formula & space group & theory & remark & energy of mixing from Cd3Zn2S3Se2 and Cd3Zn2S3Te2 in the Cm structure [meV/atom] \\
\hline
ordered Cd$_{0.6}$Zn$_{0.4}$S$_{0.6}$Te$_{0.3}$Se$_{0.1}$ & P1 & HSEsol & doubtful: it includes the strain energy of another functional's geometry & 0.508 \\